PET-MAD-S 1.6+D3(BJ) (machine-learned potential) predicts that CuPt-ordered Ga2PAs [R3m] has an energy of formation of -0.5 eV/atom.
PET-OMat-S (machine-learned potential) gives trigonal Co<sub>2</sub>AlGa<sub>2</sub> [P-3m1] an energy of formation of -0.3 eV/atom.
SevenNet-0 (machine-learned potential) predicts that cubic Fe<sub>2</sub>InGe [Fm-3m] (remark: not the ground state) has an energy of formation of 0.2 eV/atom.
PET-MAD-S 1.6 (machine-learned potential) predicts that CdPb2SSe2 [Cmc21] has an energy of formation of -0.7 eV/atom.